1. 1L-GaSe on polar 1L-Al2Se3 (α-In2Se3 type), GaSe (1×1) on the four-coordinate face of the polar monolayer (1×1), the latter strained to match and polarized toward the interface: rev-vdW-DF2 (remark: not checked against measurements) out-of-plane electrostatic potential difference Δφ, vacuum above minus below 1.647 V
2. monolayer SnS2 on a polar monolayer of CuGaP2Se6, √3×√3 on 1×1 cells, rotated by 30°, the polar layer strained to fit, the polar layer's dipole away from SnS2, which lies on its side without the Cu: optB86b-vdW (remark: not checked against measurements) out-of-plane electrostatic potential difference Δφ, vacuum above minus below -0.493 V
3. monolayer AlInSe2Te in the α-In2Se3 structure (bottom to top: Se-Al-Te-In-Se), reversed state with the fourfold cation uppermost, in-plane lattice held at the polar value, polar state having the fourfold cation beneath: DFT (LDA) (remark: not checked against measurements; the polar form is unstable) out-of-plane electrostatic potential difference Δφ, vacuum above minus below 1.201 V
4. single-layer HfS2 stacked on polar single-layer CuBiP2S6, √3×√3 supercell stacked on 1×1 with a 30° rotation, lattice mismatch taken up by the polar layer, whose dipole points towards the HfS2 on its side with Cu: HSE06-D3(BJ) on r²SCAN+rVV10 geometries (remark: not checked against measurements) out-of-plane electrostatic potential difference Δφ, vacuum above minus below 0.350 V